Calculated properties

crystal	case	functional	remark	result
hydrolytic cleavage of the silicon–oxygen bond of the SiO2 model compound Si(OH)3-OSiH3 by H2O in an aqueous medium	pure water, 3 explicit water molecules added, via the associative pathway	ωB97M-V/SMD//B3LYP-D4	this method missed its lab check	ΔE(IM3, adduct) relative to separated reactants 14.2 kJ/mol; relative electronic energy of TS4 (Si–O bond breaking, separated reactants set to zero) 17.4 kJ/mol; electronic energy change from the isolated reactants to the product complex -26.8 kJ/mol
the aqueous cleavage of the Si-N bond of Si(NH2)3-NHSi(OH)3 (a cluster model of silicon nitride) by HF with H3O⁺	3 further explicit waters, etchant at 1 mol/L, its parts already together, associative path	ωB97M-V/SMD//B3LYP-D4	this method missed its lab check	ΔE(IM3, adduct) relative to separated reactants -193.4 kJ/mol; ΔE_elec(separated reactants → TS4, H transfer) -189.4 kJ/mol; E(adduct INT4) − E(separated reactants) -258.1 kJ/mol; electronic energy of the fifth transition state relative to the separated reactants (2 H transfers) -174.8 kJ/mol; fifth-intermediate (adduct) electronic energy referenced to the reactants at infinite separation -225.3 kJ/mol; electronic energy of the sixth transition state relative to the separated reactants (2 H transfers) -194.8 kJ/mol